First-principles data

| Formula | Space group | System | Theory | Result |
|---|---|---|---|---|
| Ba3Rh2O9 | R-3c | - | r2SCAN and HSE06 | high-frequency relative permittivity 5.58; ε_ion 11.6; index of refraction 2.36; optical birefringence 0.203; optical reflectivity at photon energies below Eg 0.164; clamped-ion polarisability 28.9 Å³ per formula unit |
| SrZn2WN4 | I-42m | hole-type charge carriers | HSE06 + spin-orbit coupling | maximum PF/τ at 300 K with a Seebeck coefficient of at least 100 μV/K in magnitude 16 ×10¹⁰ W/(m K² s) |